First-principles data

According to optB88-vdW on rev-vdW-DF2 geometries, an ordered monolayer of the alcohol C10H5F17O (R-OH → RO* + ½ H2, R = 1H,1H,2H,2H-perfluorodecyl) on pristine Mo(110) (molecules packed at 3.58 per nm², 1 to a cell) (remark: this kind of calculation missed its lab check; such changes were mostly too negative; noisy by about 0.05 eV) has a change in work function on coating of 0.25 eV.
At the optB88-vdW on rev-vdW-DF2 geometries level, an ordered monolayer of the phosphonic acid C8H19O3P (R-PO(OH)2 → RPO3H* + H*, R = octyl, H* on a surface anion) on clean GaN(10-10) surface (molecules packed at 4.06 per nm², 2 to a cell) (remark: this kind of calculation missed its lab check; such changes were mostly too negative; protons moved, so the layer isn't quite the equation's product) shows a change in work function on coating (the step in the vacuum level, with no band bending) of 0.46 eV.
At the BEEF-vdW on rev-vdW-DF2 geometries level, an ordered monolayer of the amine C18H39N (R-NH2 → RNH2*, R = octadecyl) on pristine Ag(111) (molecules packed at 5.56 per nm², 2 to a cell) (remark: this kind of calculation missed its lab check; such changes were mostly too negative; not every molecule is bonded to the surface) shows a change in work function on coating of -1.77 eV.
At the rev-vdW-DF2 level, an ordered monolayer of C6H6O (R-OH → RO* + ½ H2, R = phenyl) on bare Ni(111) (3.85 molecules per nm², 2 per cell) (remark: this kind of calculation missed its lab check; such changes were mostly too negative; a ring has leant over, and binds through its carbons) shows a change in work function on coating of -1.44 eV.
According to rev-vdW-DF2, an ordered monolayer of the carboxylic acid C12H25NO2 (R-COOH → RCOO* + H*, R = 11-aminoundecyl, H* on a surface anion) on bare monoclinic HfO2(001) (2.53 molecules per nm², 2 per cell) (remark: this kind of calculation missed its lab check; such changes were mostly too negative; the surface may rebuild to a lower form; includes a rearrangement of the surface) has a change in work function on coating (the step in the vacuum level, with no band bending) of -1.46 eV.
According to optB88-vdW on rev-vdW-DF2 geometries, an ordered monolayer of the amine C6H7N (R-NH2 → RNH2*, R = phenyl) on clean RuO2(110) surface (molecules packed at 5.1 per nm², 2 to a cell) (remark: this kind of calculation missed its lab check; r2SCAN+rVV10's magnetism here may be an artefact; such changes were mostly too negative; noisy by about 0.05 eV; without spin, though the layer may be magnetic) has a change in work function on coating of -2.18 eV.
According to BEEF-vdW on rev-vdW-DF2 geometries, an ordered monolayer of the sulfonic acid C8H18O3S (R-SO3H → RSO3* + ½ H2, R = octyl) on pristine Ir(111) (molecules packed at 4.49 per nm², 2 to a cell) (remark: this kind of calculation missed its lab check; such changes were mostly too negative) has a change in work function on coating of -1.78 eV.
According to optB88-vdW on rev-vdW-DF2 geometries, an ordered monolayer of the sulfonic acid C6H6O3S (R-SO3H → RSO3* + ½ H2, R = phenyl) on pristine Cu(100) (molecules packed at 5.26 per nm², 2 to a cell) (remark: this kind of calculation missed its lab check; such changes were mostly too negative; noisy by about 0.05 eV) has a change in work function on coating of -1.70 eV.
At the r²SCAN+rVV10 on rev-vdW-DF2 geometries level, an ordered monolayer of the phosphonic acid C4H11O3P (R-PO(OH)2 → RPO3* + H2, R = butyl) on bare Al(111) (4.15 molecules per nm², 2 per cell) (remark: this kind of calculation missed its lab check; such changes were mostly too negative; a thicker slab binds a little more weakly) shows a change in work function on coating of -1.22 eV.
At the rev-vdW-DF2 level, an ordered monolayer of the silanetriol C8H20O3Si (O-H* + R-Si(OH)3 → O-Si(OH)2R* + H2O, R = octyl) on hydroxylated monoclinic ZrO2(-111) at a bridging-OH density of 4.5 nm⁻² (molecules packed at 2.25 per nm², 1 to a cell) (remark: this kind of calculation missed its lab check; such changes were mostly too negative; the silanes aren't cross-linked; protons moved, so the layer isn't quite the equation's product; includes a rearrangement of the surface) shows a change in work function on coating (the step in the vacuum level, with no band bending) of -0.62 eV.
At the rev-vdW-DF2 level, an ordered monolayer of the sulfonic acid C12H26O3S (R-SO3H → RSO3* + ½ H2, R = dodecyl) on bare Pt(111) (4.28 molecules per nm², 2 per cell) (remark: this kind of calculation missed its lab check; such changes were mostly too negative; includes a rearrangement of the surface) shows a change in work function on coating of -2.72 eV.
At the BEEF-vdW on rev-vdW-DF2 geometries level, an ordered monolayer of the amine C18H39N (R-NH2 → RNH2*, R = octadecyl) on clean α-Al2O3(1-102) surface (molecules packed at 4.11 per nm², 1 to a cell) (remark: this kind of calculation missed its lab check; such changes were mostly too negative) shows a change in work function on coating (the step in the vacuum level, with no band bending) of -2.16 eV.
At the rev-vdW-DF2 level, an ordered monolayer of the phosphonic acid C18H39O3P (R-PO(OH)2 → RPO3* + H2, R = octadecyl) on pristine Co(0001) (molecules packed at 3.81 per nm², 1 to a cell) (remark: this kind of calculation missed its lab check; such changes were mostly too negative) shows a change in work function on coating of -0.83 eV.
At the optB88-vdW on rev-vdW-DF2 geometries level, an ordered monolayer of the thiol C11H24OS (R-SH → RS* + ½ H2, R = 11-hydroxyundecyl) on pristine Ta(110) (molecules packed at 4.35 per nm², 1 to a cell) (remark: this kind of calculation missed its lab check; such changes were mostly too negative; noisy by about 0.05 eV; its size may be too small, as electrons may leak into the layer) shows a change in work function on coating of -3.19 eV.
According to BEEF-vdW on rev-vdW-DF2 geometries, an ordered monolayer of the carboxylic acid C3H6O2 (R-COOH → RCOO* + H*, R = ethyl, H* on a surface anion) on adsorbate-free wurtzite-structure ZnO(10-10) (molecules packed at 2.98 per nm², 1 to a cell) (remark: this kind of calculation missed its lab check; such changes were mostly too negative) has a change in work function on coating (the step in the vacuum level, with no band bending) of -1.04 eV.
At the rev-vdW-DF2 level, an ordered monolayer of the alcohol C8H18O (R-OH → RO* + H*, R = octyl, H* on a surface anion) on uncoated beta-Ga2O3(010) (molecules packed at 1.46 per nm², 1 to a cell) (remark: this kind of calculation missed its lab check; such changes were mostly too negative; includes a rearrangement of the surface) shows a change in work function on coating (the step in the vacuum level, with no band bending) of -0.55 eV.
At the BEEF-vdW on rev-vdW-DF2 geometries level, an ordered monolayer of the amine C10H6F17N (R-NH2 → RNH2*, R = 1H,1H,2H,2H-perfluorodecyl) on bare Au(111) (2.29 molecules per nm², 1 per cell) (remark: this kind of calculation missed its lab check; such changes were mostly too negative; without the herringbone reconstruction) shows a change in work function on coating of -0.87 eV.
According to BEEF-vdW on rev-vdW-DF2 geometries, an ordered monolayer of the thiol C12H23F3S (R-SH → RS* + ½ H2, R = 12,12,12-trifluorododecyl) on clean RuAl(110) surface (molecules packed at 3.99 per nm², 1 to a cell) (remark: this kind of calculation missed its lab check; r2SCAN+rVV10's magnetism here may be an artefact; such changes were mostly too negative) has a change in work function on coating of 0.10 eV.